Crystal; Symmetry; System; Method; Remark; Result
zirconium(IV) sulfide; Fd-3m; -; r2SCANh; -; volume 24 Å³ per atom
GaSr3; P4/mmm; -; DFT (LDA); -; formation energy -0.2 eV per atom
Pt2TiSe6; C2/m; -; DFT (LDA); -; density of states within about 0.2 eV of the Fermi level 0.320 states/eV per atom
NiZr4Si4; C2/m; -; OFR2; -; density of states within about 0.2 eV of the Fermi level 0.558 states/eV per atom
CdAgY2; P4/mmm; +1.2% biaxial strain in the (001) plane; mBEEF; -; calculated band gap 0.0 eV
ZrCe2O6; P-3m1; -; optB86b-vdW; doubtful; electron effective mass 4.30 electron masses
YZnPb; P63/mmc; -1.5% biaxial strain in the (11-20) plane; DFT (PBEsol); -; volume 23 Å³ per atom
Rh4InAl3; P4/mmm; -2% biaxial strain in the (001) plane; PET-OMAD-S (machine-learned potential); -; "energy relative to the unstrained cell 4.661 meV/atom; mean in-plane stress, positive in tension -2.449 GPa"